Q: What does HSE06 hybrid DFT give for N substituting for C (next to 3 V and 3 Zr) in Zr3V2C5 (C2/m) (1 in 15)?
A: The near-Fermi-level density of states (DOS, window half-width ≈ 0.4 eV) is 0.237 states/eV per atom.

Task: estimate the GGA-PBEsol result for Al substituting for Cu in CuCr2S4 (Fd-3m) (1 in 4).
Answer: near-Fermi-level density of states (DOS, window half-width ≈ 0.4 eV) 0.309 states/eV per atom, spin polarisation in the vicinity of the Fermi level 82.02 %, M_tot per cell 21.98 μ_B and largest single-site spin moment (m_max) 2.750 μ_B

Task: estimate the SG4 result for LaPd3S4 (Pm-3n).
Answer: theoretical occupied-unoccupied gap 0.000 eV

Q: What does r2SCAN meta-GGA give for Co₅RuGe₂Si (Amm2)?
A: The cell volume per atom is 12.0 Å3/atom.

Q: What does GGA-PBEsol give for the Ag₂Al₂SSe₃ (100) surface (C2) (slab thickness = 10.8 Å)?
A: The IP is 6.22 eV.

Task: estimate the HISS result for the AuCoO₂ (112̄0) surface (R3̄m) (slab thickness = 10.0 Å).
Answer: total magnetic moment per atom 0.29 Bohr magnetons per atom

Q: What does r2SCAN meta-GGA give for the YbZnSn (101̄0) surface (P6₃mc) (slab thickness = 4.0 Å) (remark: doubtful)?
A: The near-Fermi-level density of states (DOS, window half-width ≈ 0.2 eV) is 2.370 states/eV per atom.

Task: estimate the DFT-LDA result for a P-on-S substitution (next to 6 Y) in SrY₂S₃ (P3̄m1) (on 1 of 12 sublattice sites) (remark: doubtful: it includes the strain energy of another functional's geometry).
Answer: energy of substitution 1.06 eV

Q: What does r2SCAN meta-GGA give for a neutral Sn vacancy in Y₂SnN (R3̄m) (28-atom supercell)?
A: The mean radial displacement of the defect's first coordination shell (positive outward) is -0.074 Å and the max. displacement of host atoms is 0.181 Å.

Q: What does r2SCAN meta-GGA give for the ordered Hf₀.₈Ti₀.₂N (001) surface (I4/m) (slab thickness = 8.9 Å)?
A: The avg. NN distance rNN is 2.129 Å, the geometric slab thickness excluding atomic radii is 6.840 Å and the closest atom–atom distance is 1.995 Å.

Q: What does r2SCAN+D3(BJ) give for SnGe3S4Se4 (P222)?
A: The CBM effective mass is 0.55 m₀.

Q: What does r2SCAN meta-GGA give for a neutral Al antisite on the Sb site (site 1 of 4) in Ga₄AlAsSb₄ (Imm2) (relative to the pure elements, supercell of 30 atoms)?
A: The E_form is 2.38 eV.

Q: What does MS0 give for Cr substituting for Mo (next to 6 Se) in NbMo3Se4Te4 (P3m1) (1 in 9) (remark: doubtful: it includes the strain energy of another functional's geometry)?
A: The energy of substitution is 0.77 eV.

Q: What does HSE06 hybrid DFT give for a Zr-on-Ta substitution (site 1 of 2) in TaNbAsP (Pc) (on 1 of 8 sublattice sites) (remark: doubtful: it includes the strain energy of another functional's geometry)?
A: The energy of substitution is -0.59 eV.

Task: estimate the HISS result for Mg4Ag4Zn7Ga (Immm) (middle pair).
Answer: near-Fermi-level density of states (DOS, window half-width ≈ 0.4 eV) 0.237 states/eV per atom

Task: estimate the PET-OMat-S (machine-learned potential) result for a Ta-on-Hf substitution in CaY₂HfAs₄ (P2/m) (on 1 of 4 sublattice sites).
Answer: energy of substitution 1.91 eV